* TaTiBa₂O₆ [Immm, orthorhombic]: HSE06 calculated lowest direct bandgap 1.45 eV, calculated energy gap including spin-orbit interaction 1.27 eV
* PuAg₃Li₂O₆ [C2/m, monoclinic]: r2SCAN+U calculated lowest direct bandgap 1.06 eV, calculated energy gap including spin-orbit interaction 1.00 eV